Calculated properties

When orthorhombic O5RuW [Amm2] (-0.75% (100) biaxial strain) is calculated with PET-OMat-S (machine-learned potential), the volume is 13.2 Å³/atom.

We ran DFT (r2SCAN) on tetragonal ordered CdGe0.5Si0.5N2 [I-42m] and found that its volume is 12.4 Å³/atom.